DFT results

r2SCAN+rVV10 gives SrCaLa2Te4 [P2/m] a band centre from the Fermi level (filled shells, Te 5p) of -3.83 eV.